Computed values

compound	space group	system	theory	E_f [eV atom⁻¹]	observed
Cs2CdMn2S4	P42/nnm	-	r²SCAN+rVV10	-1.17	-
Mn₃Be intermetallic	Pm3̄n	-	r²SCAN	0.07	-
nickel zirconium sulfide NiZr₄S₈	C2/m	-	r²SCAN	-1.62	-
indium bromide InBr	Cmcm	-	r²SCAN+rVV10	-0.74	formation enthalpy -41.9 kcal/mol (298 K)
lanthanum nickel germanide LaNi₂Ge₂	I4/mmm	-	r²SCAN+rVV10	-0.72	-
Rb2CdGeSe4	I-42m	-	r²SCAN+rVV10	-0.96	-
lutetium iridium selenide LuIrSe₃	R3̄	-	r²SCAN	-1.07	-
Pa₂OsIr intermetallic	Amm2	-	r²SCAN	-0.74	-
zirconium bismuth telluride Zr₃Bi₂Te	P6₃/mmc	no spin	r²SCAN	-0.55	-
cesium telluride Cs₅Te₃	I4/m	-	r²SCAN+rVV10	-1.23	-
CsLu6SbS11	Pm	-	r²SCAN+rVV10	-2.02	-
sodium tungsten oxide Na₂W₂O₇	C2/m	-	PBE	-2.17	Na2W2O7 (Cmce): formation enthalpy -574.8 kcal/mol (298 K)